{"formula": "Zr2HgAl", "sg": "P4/mmm", "xc": "HSE06", "remark": "doubtful: it includes the strain energy of another functional's geometry", "E_form [eV atom⁻¹]": -0.41}
{"formula": "Ag₂MnWO₆", "sg": "No. 146", "xc": "HSE06", "magnetization M [μB per atom]": 0.30}
{"formula": "FeSn", "sg": "P6/mmm", "case": "on the lattice of FeGe", "xc": "PBEsol", "remark": "doubtful", "MAE (positive for easy axis) [meV/atom]": 0.069}
{"formula": "karrooite (MgTi₂O₅)", "sg": "No. 63", "case": "+1.6% (010) biaxial strain", "xc": "GFN1-xTB (tight binding)", "remark": "doubtful", "electron band mass [m₀]": 2.36}